Q: What does PBEsol give for Rb4AuI3 in Cmmm?
A: The bulk modulus K is 11 GPa.

Q: What does CAM-B3LYP give for Ba2CuAuO4 in C2/m?
A: The bulk modulus K is 82 GPa.

Task: estimate the optB88-vdW result for LiZn2AlSe4 in I-4.
Answer: bulk modulus K 49 GPa

Task: estimate the PBEsol result for TaCuGe in P4/nmm.
Answer: bulk modulus K 193 GPa